Calculated properties

Task: estimate the PBEsol on HSE06 geometries result for interstitial Mn in diamond cubic Si (Fd-3m) (charge +1, spin 2, about C3v symmetry, nucleus: Si with 4 Si at 2.35 to 2.36 Å, 4.75 Å from the atom with the most spin).
Answer: Voronoi atomic spin population ρ 0.009 electrons

Q: What does PBEsol on HSE06 geometries give for F on O's site in monoclinic HfO2 (P21/c) (charge 0, spin 1/2, on the O site with 3 Hf at a mean 2.08 Å, about C1 symmetry, nucleus: F with 3 Hf at 2.18 to 2.26 Å and 1 O at 2.48 Å, part of the defect, 2.21 Å from the atom with the most spin)?
A: The Voronoi atomic spin population ρ is 0.009 electrons.

Task: estimate the PBEsol on HSE06 geometries result for B on C's site next to B on Si's site in 4H-SiC (P63mc) (4H polytype, charge -1, spin 1/2, on the hexagonal site of Si and the quasi-cubic site of C, about Cs symmetry, nucleus: Si with 4 C at 1.88 to 1.90 Å, 4.65 Å from the atom with the most spin, mean of 2 alike).
Answer: Voronoi atomic spin population ρ 0.021 electrons

Task: estimate the PBEsol on HSE06 geometries result for the complex formed by a germanium-on-silicon substitution and a boron-on-silicon substitution in alpha-quartz SiO2 (P3221, No. 154) (charge +1, spin 1, about C1 symmetry, nucleus: Si with 4 O at 1.59 to 1.69 Å, 1.69 Å from the atom with the most spin) (remark: HSE06, which gave the structure, may spread the hole too far).
Answer: Voronoi atomic spin population ρ -0.006 electrons

Q: What does r2SCAN on HSE06 geometries give for a silicon vacancy in β-Si3N4 (charge -1, spin 1/2, about C1 symmetry, nucleus: Si with 4 N at 1.69 to 1.75 Å, 1.69 Å from the atom with the most spin)?
A: The Voronoi atomic spin population ρ is -0.004 electrons.

Q: What does HSE06 give for Cr on Ga's site in wurtzite GaN (P63mc) (charge +1, spin 1, about C3v symmetry, nucleus: Ga with 4 N at 1.94 to 1.95 Å, 5.52 Å from the atom with the most spin, mean of 3 alike)?
A: The Voronoi atomic spin population ρ is 0.000 electrons.

Q: What does PBEsol on HSE06 geometries give for an oxygen vacancy in rutile SnO2 (P42/mnm, No. 136) (charge +1, spin 1/2, about C2v symmetry, nucleus: Sn with 6 O at 2.05 to 2.09 Å, 3.7 Å from the atom with the most spin, mean of 4 alike)?
A: The Voronoi atomic spin population ρ is 0.006 electrons.

Task: estimate the DD-PBE0 on HSE06 geometries result for an interstitial tungsten atom in α-Al2O3 (charge +1, spin 1/2, about Ci symmetry, nucleus: Al with 6 O at 1.83 to 2.01 Å, 2.86 Å from the atom with the most spin, mean of 2 alike).
Answer: Voronoi atomic spin population ρ 0.004 electrons

Q: What does DD-PBE0 on HSE06 geometries give for a nitrogen-on-oxygen substitution in hafnon (HfSiO4) (charge +2, spin 1/2, about C1 symmetry, nucleus: Si with 3 O at 1.59 to 1.60 Å and 1 N at 1.84 Å, 1.84 Å from the atom with the most spin) (remark: a lower, rearranged state exists)?
A: The Voronoi atomic spin population ρ is 0.000 electrons.